Simulation summary

Compound & Case & Method & Remark & r(Fe-Cl) (center to ligand) [Å] & Minimum Fe–C distance between central atom and ligand [Å] & Longest center-to-ligand Fe–C distance [Å] & Smallest carbon–iron–carbon angle [degrees] & ∠(C–Fe–C)_max [degrees] & Smallest angle subtended at iron by its carbon and chlorine neighbours [degrees] \\
\hline
gaseous FeCl2(CO)3⁺ & sextet, cation of: tricarbonyldichloroiron & ωB97X-D3(BJ) & a ground state's spin is unsure & 2.105 & 2.295 & 2.333 & 84 & 167 & 93 \\